* Bi₂S₂IBr [No. 25]: HSE06+D3 net magnetization 0.0 Bohr magnetons per atom
* alpha-boron oxide [No. 152]: r2SCAN+rVV10 net magnetization 0.0 Bohr magnetons per atom
* WNiB2 [Pmma]: r2SCAN net magnetization 0.0 Bohr magnetons per atom
* InGaO₃ [No. 73]: r2SCAN net magnetization 0.0 Bohr magnetons per atom
* Zr₂SnSb₃ [No. 115]: r2SCAN net magnetization 0.0 Bohr magnetons per atom
* NbPd₂ [No. 71]: r2SCAN+rVV10 net magnetization 0.0 Bohr magnetons per atom
* LiGe₂As₃ [No. 9]: r2SCAN+D4 net magnetization 0.0 Bohr magnetons per atom
* SrPtBi [Pnma]: r2SCAN+rVV10 net magnetization 0.0 Bohr magnetons per atom
* Na₂ZnTiO₄ [No. 13]: r2SCAN net magnetization 0.0 Bohr magnetons per atom
* Ta₄NiBe [No. 124]: r2SCAN net magnetization 0.0 Bohr magnetons per atom
* LaSbN₂ [No. 15]: r2SCAN+rVV10 net magnetization 0.0 Bohr magnetons per atom
* La₃Po₄ [No. 220]: r2SCAN+rVV10 net magnetization 0.0 Bohr magnetons per atom